[r2SCAN + SOC] Sr2ZnMoO6 [Fm-3m], electrons: S at carrier concentration 1e+18 cm⁻³ and T = 300 K = -682 μV K⁻¹, S at carrier concentration 1e+19 cm⁻³ and T = 300 K = -484 μV K⁻¹, S at carrier concentration 1e+20 cm⁻³ and T = 300 K = -290 μV K⁻¹, S at carrier concentration 1e+21 cm⁻³ and T = 300 K = -120 μV K⁻¹
[r2SCAN] monoclinic MgGeB₂O₆ [C2/c], T = 300 K: phononic part of the thermal conductivity = 14 W/m·K, lattice thermal conductivity κ_pure of isotopically pure material = 14 W/m·K, lattice thermal conductivity at a grain size of 100 nm = 7.6 W/m·K, lattice thermal diffusivity = 5.1 mm²/s, isochoric volumetric heat capacity = 2.77 MJ/(m³ K), Cv-weighted anharmonic phonon linewidth as % of frequency = 1.4